{"compound": "Al3Sn intermetallic", "space_group": "Pm-3n", "method": "MACE-MPA-0 (machine-learned potential)", "ΔE_f [eV per atom]": 0.21}
{"compound": "CoNiCu intermetallic", "space_group": "C2", "system": "biaxially strained by -4.5% in the (010) plane", "method": "DFT (PBEsol)", "lattice constant a [angstrom]": 4.087, "unit-cell parameter b [angstrom]": 7.788, "cell parameter along the c axis [angstrom]": 4.081, "density ρ [g cm⁻³]": 9.808, "mean nearest-neighbour (NN) spacing [angstrom]": 2.366, "shortest Co nearest-neighbour distance [angstrom]": 2.363}